Q: What does DFT (LDA) give for Au$_{5}$Pd in P4/mmm, tetragonal?
A: The volume is 16.2 Å³/atom.

Task: estimate the v2-sregTM result for Sc6RuSe2 in P-62m (at 12 GPa).
Answer: calculated band gap 0.00 eV

Task: estimate the r²SCAN+rVV10 result for Ti$_{5}$Co$_{6}$Cu in Immm, orthorhombic.
Answer: energy of formation -0.25 eV/atom

Task: estimate the hybrid DFT (HSE06) result for Sc$_{4}$CoCu$_{2}$Ga in R$\bar{3}$m, rhombohedral (+1.2% (10$\bar{1}$0) biaxial strain).
Answer: density of states within about 0.2 eV of the Fermi level 0.488 states/eV per atom, energy relative to the unstrained cell 2.459 meV/atom and mean in-plane stress, positive in tension 1.905 GPa

Q: What does DFT (LDA) give for Cd$_{5}$Pb$_{2}$S$_{6}$Se in R3m, rhombohedral?
A: The calculated band gap is 0.83 eV.

Task: estimate the DFT (r2SCAN) result for Ga$_{8}$N$_{7}$Sb in I$\bar{4}$2m, tetragonal.
Answer: volume 13.1 Å³/atom

Task: estimate the DFT-PBEsol result for BiSbO$_{2}$Se in Cmmm, orthorhombic.
Answer: volume 17.4 Å³/atom

Q: What does r²SCAN-L give for Zr$_{5}$S$_{4}$ in I4/m, tetragonal (biaxially strained by +1.5% in the (001) plane, cell otherwise fixed)?
A: The density of states within about 0.2 eV of the Fermi level is 0.763 states/eV per atom.

Q: What does WC give for Co3Ge in Fm-3m?
A: The density of states within about 0.2 eV of the Fermi level is 1.260 states/eV per atom, the mean Fermi velocity is 2.084 10⁵ m/s, the spin polarisation near the Fermi level is -64.79 % and the largest spin moment on one atom is 1.501 μB.

Q: What does MS0 give for FeS$_{6}$F$_{2}$ in P$\bar{1}$, triclinic (in the ferromagnetic phase)?
A: The largest spin moment on one atom is 3.615 μB.

Task: estimate the SG4 result for Ta$_{3}$CoNi$_{2}$Si$_{3}$ in P3m1, trigonal (remark: doubtful: the average over energy may be far from the value at the Fermi level itself, and can even change the other way).
Answer: density of states within about 0.2 eV of the Fermi level 0.553 states/eV per atom

Q: What does DFT (r2SCAN) give for AuNiCo6In4 in P3m1 (on the lattice of AuAgCo6In4)?
A: The mean distance to the nearest neighbour is 2.573 Å and the mean distance from the Ni site to its 14 nearest neighbours is 2.914 Å.

Q: What does HSE03 give for CoNi5 in P4/mmm (+1% biaxial strain in the (001) plane)?
A: The density of states within about 0.2 eV of the Fermi level is 0.484 states/eV per atom, the spin polarisation near the Fermi level is -58.90 % and the largest spin moment on one atom is 2.143 μB.

Task: estimate the WC result for TaW$_{4}$MoN$_{6}$ in P$\bar{6}$m2, hexagonal.
Answer: density of states within about 0.4 eV of the Fermi level 0.481 states/eV per atom

Q: What does B1WC give for Na$_{2}$Mn$_{3}$Cl$_{8}$ in R$\bar{3}$m, rhombohedral (FM configuration)?
A: The net moment is 1.15 μB/atom.

Task: estimate the DFT-PBEsol result for ordered Mg$_{0.4}$Cd$_{0.4}$Zn$_{0.2}$S in Cm, monoclinic (remark: doubtful).
Answer: hole mass (harmonic mean over directions) 0.488 m_e

Q: What does rev-vdW-DF2 give for BiSbP$_{2}$Te$_{6}$ in Cm, monoclinic (-3% (100) biaxial strain)?
A: The energy relative to the unstrained cell is 11.68 meV/atom and the mean in-plane stress, positive in tension is -2.093 GPa.

Task: estimate the DFT-PBEsol result for RuCo$_{3}$GeSi$_{3}$ in R3, rhombohedral (-3% (0001) biaxial strain).
Answer: net moment 0.10 μB/atom

Q: What does DFT (r2SCAN) give for In4BSb2As3 in R3m?
A: The calculated band gap is 0.00 eV.

Task: estimate the DFT-PBEsol result for ordered Mg$_{0.2}$Cd$_{0.4}$Zn$_{0.4}$O in I$\bar{4}$m2, tetragonal (-0.8% (001) biaxial strain).
Answer: volume 13.4 Å³/atom

Task: estimate the OFR2 result for MnFeSi$_{2}$ in P4/mmm, tetragonal.
Answer: volume 10.3 Å³/atom

Task: estimate the DFT (LDA) result for Cu$_{2}$MnGeS$_{2}$Te$_{2}$ in C2, monoclinic.
Answer: density of states within about 0.2 eV of the Fermi level 0.149 states/eV per atom, spin polarisation near the Fermi level 10.01 % and largest spin moment on one atom 4.385 μB

Q: What does HISS give for TaW$_{7}$ in Immm, orthorhombic?
A: The calculated band gap is 0.00 eV.

Q: What does DFT (r2SCAN) give for FeIr$_{8}$ in I4/mmm, tetragonal (+3% (001) biaxial strain)?
A: The strain normal to the (001) plane is -2.496 %.

Q: What does PET-MAD-S 1.6 (machine-learned potential) give for V2AuAl in I4/mmm (remark: without LO-TO splitting)?
A: The top optical phonon is 331 cm-1.

Q: What does rSCAN give for WCo5PtAl in Amm2?
A: The net moment is 0.58 μB/atom.

Q: What does DFT (LDA) give for CSe$_{2}$ in P4$_{2}$/mnm, tetragonal (P = 0.5 GPa, initial space group P42/mnm)?
A: The enthalpy relative to the Cmce structure is 33.92 meV/atom.

Q: What does DFT-PBEsol give for Cd2Pb3SnS6 in P3m1?
A: The volume is 23.3 Å³/atom.

Q: What does hybrid DFT (HSE06) give for NbRuCoAl in Pmmm, orthorhombic (remark: without LO-TO splitting)?
A: The top optical phonon is 340 cm-1.

Q: What does DFT-PBEsol give for Ir$_{7}$Sn in Fm$\bar{3}$m, cubic?
A: The lowest optical phonon at the zone centre (negative if imaginary) is 91.53 cm⁻¹.

Q: What does mBJ give for MgSc$_{2}$SiSe$_{6}$ in R$\bar{3}$, rhombohedral (remark: doubtful)?
A: The mean electron mass is 0.96 m_e.

Task: estimate the DFT-PBEsol result for CrFe$_{3}$ in R$\bar{3}$m, rhombohedral.
Answer: lattice constant a 7.900 Å, lattice constant c 2.421 Å, density 8.356 g/cm³, mean distance to the nearest neighbour 2.419 Å and shortest distance from Fe to another atom 2.419 Å